Compound, Space group, System, Method, Remark, Result, lab value
BaSrTi2O6, Pm, -, rigid-ion Morse (force field), doubtful, average volume per atom 12.4 Å³ per atom, -
In2GaTe3, -, "two-dimensional structure, with the lattice vectors of In2GaSe3", DFT (PBE), -, electron affinity (EA) 3.69 eV, -
GeSn3O8, C2/m, -, DFT (PBEsol), -, shear sound speed (polycrystalline) 3.780 km s⁻¹; Debye temperature from elastic wave velocities 557.0 K, -
PbCu2S2, I4/mmm, -, PET-OMat-S (machine-learned potential), -, B0 68 GPa, -
β-Si3N4, -, (10-10)-plane biaxial strain: -2%, DFT (PBEsol), -, unit cell dimension c 2.853 Å; calculated density 3.259 g cm⁻³; mean nearest-neighbour distance 1.721 Å; shortest N–neighbor distance in the first coordination shell 1.718 Å; largest N–ligand distance in the first coordination shell 1.739 Å; strain perpendicular to the (10-10) plane 1.482 %, "unstrained Si3N4 (β, P63/m): a = 7.604, c = 2.908 Å, density = 3.1 g/cm³ (ceramic, hot-pressed)"
Fe2CoPt, P-6m2, -, DFT (PBEsol), -, magnetization M 1.78 Bohr magnetons per atom, -
HfGeO4, P-4m2, -, revPBE, -, formation enthalpy -2.10 eV per atom, -
PbTiBr6, -, "sheet, +1.6% uniaxial strain along a shortest lattice vector", DFT (PBEsol), -, calculated energy band gap 1.42 eV, -